Computed values

SrCu2O3 [Cmmm], at 300 K by r²SCAN → third- to second-order force ratio F3/F2 in percent at classical thermal displacements 20, percent of heat-carrying phonon scattering due to four-phonon processes 7, 100 × κC/(κP + κC) 4